Computed values

low-density amorphous InGaZnO4 (5.24 g/cm³), Ga atom (bonded to 4 O; 3.94 Å from the defect) (the lower in coupling of 2 such) at interstitial H (charge +1; as a hydroxyl; nearest metals Zn at 2.7 Å, Zn at 2.7 Å, Zn at 2.7 Å, Zn at 3.5 Å and In at 3.8 Å) / LAK on r2SCAN geometries (remark: such values missed their lab check; a learned potential made the glass) / quadrupole coupling C_Q of ⁷¹Ga -30.2 MHz